DFT results

According to LDA, cubic sodium tantalate (remark: doubtful) has a hole mass (harmonic mean over directions) of 1.587 m_e.
At the GLLB-SC level, B3GaN3P [Pmm2] (P = 2 GPa) (remark: doubtful) shows a hole mass (harmonic mean over directions) of 0.487 m_e.